## Ge substituted at the Ti position in non-crystalline Ti₃₈B₂₅N₃₇, mean value over the sites sampled
RPBE on r2SCAN geometries results
remark: not checked against measurements; a learned potential made the glass
E_sub with μ_Ge and μ_Ti set to the bulk elements: 3.79 eV

## Pd substituted at the Ru position in non-crystalline Ru₈₀P₂₀, mean value over the sites sampled
RPBE on r2SCAN geometries results
remark: not checked against measurements; a learned potential made the glass
E_sub with μ_Pd and μ_Ru set to the bulk elements: 0.14 eV

## sulfur replacing one silicon atom 2.8 Å beneath the C54-phase TiSi₂(131) surface terminated by silicon and titanium, lattice constants ordered a < b < c
RPBE on rescaled rev-vdW-DF2 geometries results
remark: the same calculation in rev-vdW-DF2 missed its lab check on pure metals
energy to replace one silicon atom with sulfur, using gaseous H₂S minus H₂ as the source and solid silicon as the sink: 0.34 eV
segregation energy relative to the equivalent site 4.6 Å below the surface (negative if this site is favored): 0.04 eV

## substitutional Mn at a site 3.6 Å below the Cu(100) surface
r2SCAN+rVV10 on rescaled rev-vdW-DF2 geometries results
remark: the same calculation in rev-vdW-DF2 missed its lab check on pure metals
substitution energy relative to an isolated Mn atom and bulk Cu: -3.35 eV
segregation energy relative to the equivalent site 5.4 Å below the surface (negative if this site is favored): 0.01 eV

## Si/Ti-terminated (0001) face of Ti₅Si₃ with one indium atom substituted at a top-layer silicon site, In shifts off the site during geometry optimization
r2SCAN+rVV10 on rescaled rev-vdW-DF2 geometries results
remark: the same calculation in rev-vdW-DF2 missed its lab check on pure metals; the slab may have a lower magnetic state
substitution energy E_sub with InH₃ gas minus 3/2 H₂ as the In reservoir and solid Si as the Si reservoir: -0.90 eV

## Zr in place of one Si atom 2.1 Å below the Sc-terminated ScSi(010) surface, axes c < a < b, Zr relaxes off the site
rev-vdW-DF2 results
remark: this method missed its lab check on pure metals; a host atom moved far off its site
formation energy of substitutional Zr on the Si site (referenced to the elemental solids): 3.02 eV

## Ge substituted at the Ru position in non-crystalline Ru₇₂B₂₈, mean value over the sites sampled
r2SCAN results
remark: not checked against measurements; a learned potential made the glass
E_sub with μ_Ge and μ_Ru set to the bulk elements: 0.05 eV

## K substituted at the W position in non-crystalline Ni₅₅W₄₅, mean value over the sites sampled
PBEsol on r2SCAN geometries results
remark: not checked against measurements; a learned potential made the glass; only 1 site gave a value
E_sub with μ_K and μ_W set to the bulk elements: 4.99 eV